DFT results

MnGaSe2I [#10] / DFT (PBEsol) (remark: not the ground state) / density of states within about 0.2 eV of the Fermi energy: 0.315 states/eV per atom / spin polarisation of the electronic states near the Fermi level: 11.03 % / highest spin magnetic moment among all atomic sites: 3.949 μ_B
C15 MgZn2, relaxed from the R32 structure / RPBE / density of states within about 0.2 eV of the Fermi energy: 0.227 states/eV per atom
Co2AgCu2 [#166], shear strain of +2.25% between the [0001] and [1-100] directions / vdW-DF / density of states within about 0.2 eV of the Fermi energy: 0.551 states/eV per atom / spin polarisation of the electronic states near the Fermi level: -46.78 % / highest spin magnetic moment among all atomic sites: 1.586 μ_B
WAs2 [#12], constrained to the NbAs2 lattice / DFT (PBE) / density of states within about 0.2 eV of the Fermi energy: 0.475 states/eV per atom
Ti2V2Si3Ge [#6], +1.2% [100] uniaxial strain / r2SCAN meta-GGA / density of states within about 0.2 eV of the Fermi energy: 0.633 states/eV per atom / energy relative to the unstrained structure: 1.636 meV atom⁻¹ / stress along the uniaxial loading direction (positive for tension): 3.150 GPa
Sr2TiVTe6 [#164] / r2SCAN meta-GGA / density of states within about 0.2 eV of the Fermi energy: 0.830 states/eV per atom / spin polarisation of the electronic states near the Fermi level: 44.86 % / highest spin magnetic moment among all atomic sites: 1.752 μ_B
LaAuGe [P63mc] / DFT (PBE) (remark: doubtful) / density of states within about 0.2 eV of the Fermi energy: 0.218 states/eV per atom
Sr2TiNbO6 [#123] / SCAN / density of states within about 0.2 eV of the Fermi energy: 0.204 states/eV per atom
Y2Ni2O3S3 [P-4m2] / PBE+U / density of states within about 0.2 eV of the Fermi energy: 0.273 states/eV per atom
IrNiSi2 [Pmn21] / WC / density of states within about 0.2 eV of the Fermi energy: 0.171 states/eV per atom
CuFCl [#216] / DFT (PBE) / density of states within about 0.2 eV of the Fermi energy: 1.420 states/eV per atom / average Fermi velocity: 0.799 10⁵ m/s / spin polarisation of the electronic states near the Fermi level: -99.01 % / highest spin magnetic moment among all atomic sites: 0.566 μ_B
TiSi [#65], starting from the Amm2 structure / DFT (PBEsol) / density of states within about 0.2 eV of the Fermi energy: 0.540 states/eV per atom / ΔE relative to Cmmm: -1.01 meV atom⁻¹
HfWNbN3 [#44], under an applied pressure of 16 GPa / DFT (PBEsol) / density of states within about 0.2 eV of the Fermi energy: 0.376 states/eV per atom
cubic Laves phase NaAu2, under an applied pressure of 5 GPa / DFT (PBEsol) (remark: doubtful) / density of states within about 0.2 eV of the Fermi energy: 0.218 states/eV per atom
Pb2TiNbO6 [P4/mmm] / DFT (PBEsol) / density of states within about 0.2 eV of the Fermi energy: 0.254 states/eV per atom / highest spin magnetic moment among all atomic sites: 0.001 μ_B
GeSn4C [#44] / r2SCAN meta-GGA / density of states within about 0.2 eV of the Fermi energy: 0.290 states/eV per atom
CdZnW2O6 [R3] / DFT (PBEsol) / density of states within about 0.2 eV of the Fermi energy: 0.448 states/eV per atom
SrSnO3 [#156], constrained to the SrCeO3 lattice / DFT (PBE) (remark: doubtful) / density of states within about 0.2 eV of the Fermi energy: 0.029 states/eV per atom
nisbite (NiSb2) / DFT (PBE) / density of states within about 0.2 eV of the Fermi energy: 0.431 states/eV per atom
ZrHf2NbSi4 [#47] / vdW-DF-cx / density of states within about 0.2 eV of the Fermi energy: 0.514 states/eV per atom
MoPt2Ni2Si4 [#156], constrained to the CoPt2Ni2Si4 lattice / RPBE / density of states within about 0.2 eV of the Fermi energy: 0.625 states/eV per atom
Zr2Rh4AlSb [R-3m] / DFT (PBE) / density of states within about 0.2 eV of the Fermi energy: 0.414 states/eV per atom
MgPbSn [#69], constrained to the AgPbSn lattice / DFT-LDA / density of states within about 0.2 eV of the Fermi energy: 0.437 states/eV per atom
ZrSi3C2Ge2 [#160], under an applied pressure of 12 GPa / GFN1-xTB (tight binding) / density of states within about 0.2 eV of the Fermi energy: 0.526 states/eV per atom